First-principles data

Crystal, Space group, Theory, Remark, Result
NaIrSi3, I4mm, SevenNet-0 (machine-learned potential), doubtful: it relaxed to a cell whose proportions differ from the given one's by over 8%, elastic constant C44 22.96 GPa; Poisson's ratio (Hill average) 0.403; longitudinal speed of sound in a polycrystal 4.681 km/s; transverse speed of sound in a polycrystal 1.891 km/s; elastic Debye temperature 246.5 K
Co1 Fe2 Pd1, P4/mmm, revTPSS, -, density of states within about 0.2 eV of the Fermi level 0.621 states/eV per atom; mean Fermi velocity 3.767 10⁵ m/s; spin polarisation near the Fermi level -56.82 %; largest spin moment on one atom 2.850 μB